Compound & Symmetry & Method & Remark & Formation energy [eV per atom] \\
\hline
S$_{3}$Se$_{3}$TaV$_{2}$ & Cm & PET-OMat-S (machine-learned potential) & doubtful: it includes the strain energy of another functional's geometry & -0.83 \\
LaO$_{6}$PtSb & P312 & SCAN & doubtful: it includes the strain energy of another functional's geometry & -2.06 \\